| crystal | space group | method | computed least direct gap slope with log volume [eV] | log moment slope with log volume | hydrostatic bulk modulus [GPa] |
|---|---|---|---|---|---|
| Cu3Mn(SeO3)4 | P-1 | r2SCAN+U | 1.25 | 0.12 | 62.7 |